First-principles data

formula	space group	system	functional	remark	result
cubic Pt	Fm3̄m, #225	tin replacing platinum at the 60-degree (1/2)⟨110⟩ dislocation, Burgers vector 1/2⟨110⟩, line along ⟨110⟩, glide plane (111), one defect per 8.3 Å of line	DFT-PBEsol	-	shortest interatomic distance to Sn in the bulk crystal 2.77 Å; Lowdin charge of Sn, bulk -0.20 e
InP	F4̄3m, #216	ordered substitutional alloy with Bi occupying 1/8 of the P sites, neutral In8P7Bi cell of symmetry F-43m	DFT-PBEsol	-	average cell edge a reduced to the host unit cell 5.983 Å
wurtzite AlN co-doped with Ca (8.33% of cation sites) and Zr (8.33% of cation sites)	-	(0001) film at -1% biaxial strain, one quasi-random Al40Ca4Zr4N48 cell, uniform polarization reversal through the layered hexagonal structure	DFT-r2SCAN	not checked against measurements	energy barrier for polarization reversal 436.2 meV per formula unit; energy of the switched state relative to the initial state, with the dopant sites unchanged 16.7 meV per formula unit; half the switched polarization along c 127.4 μC cm⁻²
hexagonal SiC	P6₃mc, #186	knocked-on silicon atom, 4H polytype, on one of the polytype's inequivalent sites, bonded to 4 C, 192-atom cell at 0 K, kicked about 3° off [11-20], 37° from pointing at a bonded neighbour, on a line that passes 0.2 Å from the Si atom 3.1 Å ahead	r2SCAN molecular dynamics	not checked against measurements	stored energy of the relaxed damage for a recoil energy of 56.3 eV 11.78 eV; stored energy of the relaxed damage for a recoil energy of 61.6 eV 12.03 eV
reaction Al(EtCp)(CH3)2* → Al(EtCp)(CH3)* + CH3* on Al/Ru-terminated RuAl(110)	-	-	r2SCAN+rVV10//rev-vdW-DF2	the same calculation in rev-vdW-DF2 missed its lab check; the slab's lower magnetic state isn't used	transition-state energy relative to the gas-phase reactant -3.45 eV
W_Zn with added H near the a-Al₂O₃/a-InGaZn₄O₇ interface	-	0.0 Å into the amorphous Al2O3 from interface 1	DFT-r2SCAN	one site in one model; shallow levels aren't counted; the passivant doesn't stay bonded at the defect; its depth differs with its charge	stable defect charge at EF − EV = 0, with EV that of a-InGaZn₄O₇ 5 e; q(EF = E_CBM), a-InGaZn₄O₇ 4 e
bare Rh(111)	-	band of the O-C stretch of CH3 bonded to O (one mode per cell) at the reacting site before the step OMe* + H* → MeOH (earlier: MeOH dissociates at a bond to H), 1.0 nm² cell	rev-vdW-DF2	such values missed their lab check in r2SCAN+rVV10	ω_harm 979 cm^-1
2H-AlN	-	B–vacancy complex (B_Al–V_N), net spin 1 μB at charge 0 and 0 μB at charge -1	HISS	-	mass-weighted lattice relaxation ΔQ between the 0 and -1 charge states 4.69 amu^½ Å; max. atomic displacement, 0/-1 0.97 Å
Nb_Ti in a-Ti₃₅Al₁₅N₅₀	-	mean over sites	DFT-r2SCAN	a learned potential made the glass	electrons lost by Nb according to Bader charge analysis 1.66 e; Bader volume of Nb 13.9 Å^3; m_Nb 0 μ_B; first-neighbour distance of the Nb atom 2.00 Å
F-terminated monoclinic HfO₂(001) (7.6 bridging F/nm²)	-	F atom (in C5HF6O2; bonded to C, and to Hf of the surface) of reacted hexafluoroacetylacetone (enol) (split into C5HF6O2 (on Hf) and H (on O)), coverage 0.95 per nm²	HSE06 ΔSCF on r2SCAN+rVV10 geometries	not checked against measurements; one of several forms of this termination; the surface is metastable, as it has a lower form; other products may be lower	core-level F 1s binding-energy shift relative to F bonded to C in gaseous Hhfac, a mean over 3 such atoms -0.46 eV
oxygen vacancy (V_O) in the vicinity of the β-Ga₂O₃(2̄01)/amorphous Al₂O₃ interface	-	3.4 Å into the amorphous Al2O3 from interface 1, at a site bonded to 3 Al	TASK	one site in one model; a metastable level in HSE06; a lower structure may be missing; the same calculation in HSE06 missed its lab check	defect transition energy (+2/+1) measured upward from the top of the β-Ga₂O₃ valence band 3.85 eV
hexagonal GaN	P6₃mc, #186	cleavage along a (101̄0) plane decorated with O interstitials, wurtzite structure, 1.51 O per nm² or 1 per 4 primitive cells of the plane, neutral cell, cut between atomic planes 1.84 Å apart, with Ga and N outermost on both sides	DFT-r2SCAN	-	unrelaxed E_sep (opening δ = 0.25 Å) 0.468 J m-2; unrelaxed E_sep (opening δ = 0.45 Å) 1.132 J m-2; unrelaxed E_sep (opening δ = 0.65 Å) 1.812 J m-2; unrelaxed E_sep (opening δ = 0.9 Å) 2.546 J m-2; unrelaxed E_sep (opening δ = 1.4 Å) 3.510 J m-2; unrelaxed E_sep (opening δ = 2.2 Å) 4.132 J m-2
the aqueous cleavage of the Si-O bond of SiF3-OSiH3 (a cluster model of SiO2) by HF2⁻	-	3 further explicit waters, etchant at 1 mol/L, associative path	LC-ωPBE-D3(BJ)/SMD//B3LYP-D4	this method missed its lab check; the change with temperature is unreliable	log10(k_Eyring/s⁻¹) per bond at 80 °C with 1 mol/L etchant 7.8
short-circuited W(110)/Pca2_1-Hf₀.₅Zr₀.₅O₂(001)/W(110) heterostructure	-	8 cation planes thick, ordered alloy, bcc W strained to fit the film, abrupt single-domain model, polarization counted from cubic fluorite, with Nb in place of all the outermost cations and 1/2 O added for each outermost cation at its top interface, polarized away from the top interface	LDA on r2SCAN+rVV10 geometries	not checked against measurements	shift in the top-electrode electron injection barrier, referenced to the stoichiometric interface 0.18 eV
reactant complex of the gas-phase ligand exchange Ru(EtCp)(dmpd) + AlCl3 → Ru(dmpd)Cl + Al(EtCp)Cl2	-	singlet; dmpd: 2,4-dimethylpentadienyl	PBE0-D3(BJ)//ωB97X-D3(BJ)	not checked against measurements	relative enthalpy ΔH at 298 K (isolated reactants taken as zero) -135.2 kJ mol⁻¹
Si-I	-	Se-vacancy complex (Se_Si–V_Si), in its lowest form at each charge	DD-r2SCAN	-	lowest diagonal component of the elastic dipole tensor in its principal axes, for charge state +1 and a Fermi level at the valence band edge (positive if it swells the crystal) -19.4 eV; P2 (principal elastic dipole components ordered P1 ≤ P2 ≤ P3, positive = expansive), q = +1, EF = E_VBM -3.1 eV; P1 in the +1 charge state for EF = Ev (elastic dipole principal values ordered P1 ≥ P2 ≥ P3, positive for dilatation of the crystal) 3.5 eV
initially bare hexagonal La₂O₃(0001) surface with 2 Cl in place of each of 3.3 O per nm²	-	1.20 nm² cell	RPBE//r2SCAN+rVV10	a rebuilt layer, which a real surface needn't reach	vacuum-level shift ΔE_vac from the unmodified surface, with the slab-interior potential as reference 1.68 eV
cyclo[C(CO)CHCHCHCH] adsorbed on Ir(100)	-	-	detailed balance with unit sticking on rev-vdW-DF2	this method missed its lab check on binding energies	common logarithm of the desorption rate coefficient k_des in s⁻¹ at 200 °C -24.2; common logarithm of the desorption rate coefficient k_des in s⁻¹ at 300 °C -16.7; common logarithm of the desorption rate coefficient k_des in s⁻¹ at 400 °C -11.5
reaction CH₃OH* → CH₃O* + H* on Ru(101̄5) precovered with 1.2 DMPD per nm²	-	1.69 nm² cell, dmpd: 2,4-dimethylpentadienyl	harmonic transition-state theory on rev-vdW-DF2	this method missed its lab check on clean surfaces' barriers; any barrier to entering the layer is left out	common logarithm of the reaction probability per surface collision from the gas phase at 300 °C, layer blocking not included 0.0
C	Fd-3m	Zr on C's site, net spin 1 μB at charge +1 and 0 μB at charge 0	HISS	this method missed its lab check	trap level Et − Ev (+/0) 0.76 eV; trap depth Ec − Et (+/0) 5.26 eV
hydroxylated (0001) surface of wurtzite ZnO with 5.6 bridging OH groups per nm²	-	surface Zn atom (bonded to 4 O; 1.3 Å below the adsorbate-free surface's top heavy atom) beside intact adsorbed SiMe3(NMe2), coverage 0.92 per nm²	HSE06 ΔSCF on r2SCAN+rVV10 geometries	its lab check passed, but had no case like this; the slab has an unscreened polarization field; the slab's own field lowers the top's lines by roughly 0.2 eV against the substrate's; its calibration, in a metal, may not carry over; a bond of the surface opens	EB(Zn 2p3/2) (adsorbate-free surface E_vac = 0, calibrated to one experimental line) 1024.39 eV
perovskite phase of KNbO₃	-	(110) film at -2% biaxial strain, space group Amm2, pseudocubic axes a ≤ b	PBEsol on r2SCAN+rVV10 geometries	not checked against measurements	mean Born dynamical charge of potassium in the a direction 1.17 e; bb component of the Born effective charge tensor averaged over K sites 1.17 e; avg. K Born effective charge (BEC, cc component) 1.15 e; mean Born dynamical charge of niobium in the a direction 7.72 e; bb component of the Born effective charge tensor averaged over Nb sites 7.72 e; avg. Nb Born effective charge (BEC, cc component) 8.96 e
reduced-density amorphous InGaZnO₄ (ρ = 5.24 g cm⁻³)	-	O atom (bonded to 1 In, 1 Ga and 1 Zn; 3.42 Å from the defect) at an O vacancy with one H 2.6 Å away (charge -1; as H on metal; the missing O was bonded to 2 In and 2 Zn; the metals nearest to the vacant site are In at 1.6 Å, In at 2.0 Å, Zn at 2.2 Å, Zn at 2.3 Å and Ga at 3.4 Å)	DFT-r2SCAN	not checked against measurements; a learned potential made the glass; metals trap two of the electrons, and in HSE06 such forms are almost never as stable as charge +1; without the cell's charged background, about 0.2 eV higher per unit of positive charge; with the core hole its sign may differ	initial-state O 1s binding energy relative to the average for oxygen in the defect-free film -0.69 eV; defect-induced initial-state shift in the O 1s binding energy of the same atom -0.28 eV
freestanding (111)-oriented Hf₀.₅Zr₀.₅O₂ thin film 5 cation layers thick, cut from the ferroelectric orthorhombic Pca2_1 phase	-	polar axis c, Hf and Zr in alternate planes, with 4 × (O replaced by NH) on each face per 45 Å² cell	one-shot HSE06 on r2SCAN+rVV10 orbitals and geometries	not checked against measurements; sensitive to the arrangement of H; the k-mesh can miss a band edge	bulk-referenced electron affinity (negative polarization face) 1.08 eV
trigonal Nb₂N	P3̄1m, #162	interstitial C (Cᵢ), another low site, C takes a site of N and pushes that atom out, C next to 6 Nb, host N displaced off the lattice sites, 0.03 Å from the nearest ideal N site	DFT-r2SCAN	-	C vibrational energy ħω (lowest of three modes, frozen host lattice) 77 meV; second-lowest of the three local vibrational mode energies of C (host atoms fixed) 79 meV; highest C vibrational frequency ħω in the rigid-lattice approximation 80 meV
hexagonal Ti₂AlC	P6₃/mmc, #194	fluorine trapped by the aluminum vacancy, F next to 3 Ti, including the vacancy's formation, F taken from HF with release of H2, removed Al referred to the pure element	RPBE on rescaled r2SCAN geometries	not checked against measurements	solution energy without ZPE correction 1.20 eV; zero-point-corrected dissolution energy (zero-point term from r²SCAN) 1.15 eV
aqueous Ge–Ge hydrolysis of the germanium model cluster GeH₂(GeH₃)–GeH₃	-	4 further explicit waters, in pure water, direct path with no adduct	ωB97M-V/C-PCM//B3LYP-D4	this method missed its lab check; the change with temperature is unreliable; ωB97M-V's barriers for Ge and SiGe are far above those from measured etch rates	lg(k/s⁻¹) per bond from Eyring theory in pure H2O at 80 °C -16.3; lg(k/s⁻¹) per bond from Eyring theory in pure H2O at 160 °C -12.5
corundum (Al₂O₃)	-	Co replacing Al (Co_Al), charge -2, spin 1, about C3 symmetry, nucleus: Al with 6 O at 1.80 to 2.08 Å, 2.72 Å from the atom with the most spin, mean of 3 alike	PBEsol on HSE06 geometries	the isotropic part lacks core polarization	isotropic ²⁷Al HFCC -1.37 MHz; ²⁷Al dipolar hyperfine coupling b (A∥ = a_iso + 2b) 0.89 MHz
low-cristobalite SiO₂(101) (single-silanol coverage: 4.9 nm⁻²)	-	band of the bend of OH bonded to Hf and Si (one mode per cell) at the reacting site after the step O-H* + HfI4 → O-HfI3* + HI, 1.6 nm² cell	DFT-PBEsol	such values missed their lab check in r2SCAN+rVV10; the product may have lower forms	ω_harm 1176 cm^-1
bare W(110)	-	surface W atom (bonded to 10 W, and to Cl of the adsorbate; level with the adsorbate-free surface's top heavy atom; one of 4 alike) beside the adsorbed product of the step BCl3 → BCl2* + Cl*, coverage 0.88 per nm²	r2SCAN on r2SCAN+rVV10 geometries	the product may have lower forms	atoms-in-molecules (AIM) charge on W in the ground state 0.11 e; QTAIM charge of W in the presence of the core hole, including the hole's charge -0.45 e; initial-state W 4f7/2 CLS range over like atoms (max − min) 0.10 eV
shorted PbTiO₃-based FeCAP (P4mm phase, (001) orientation) with Au(001) electrodes	-	16 cation planes thick, ending in TiO2 below and PbO above, fcc Au strained to fit the film, abrupt single-domain model, polarized toward the top interface, reached by spontaneous reversal from the opposite polarity	RPBE on r2SCAN+rVV10 geometries	the same calculation in HSE06 missed its lab check; the electrode is strained by up to 5.7%	Schottky barrier for electrons ΦBn (P away from the contact) 1.03 eV; electron barrier Φe at the interface with positive bound polarization charge 0.34 eV; depth of the valence-band maximum below the electrode Fermi level (P away from the interface) 0.70 eV; hole barrier height for polarization directed toward the interface 1.39 eV
breaking of the Al-N bond in [Al(OH)₃-NH₂]⁻ (a model cluster for AlN under alkaline conditions) by HF in aqueous solution	-	3 further explicit waters, etchant at 1 mol/L, a path on which the metal first binds the new group	ωB97M-V/SMD//B3LYP-D4	this method missed its lab check; the change with temperature is unreliable; the metal has fewer neighbors than in many solids, so may react far more easily than its film; the metal may hold too few waters; ωB97M-V's barriers on metals are below measured ones	overall free-energy barrier ΔG‡ (80 °C, largest climb from the reactants or any earlier minimum) 12.0 kJ mol⁻¹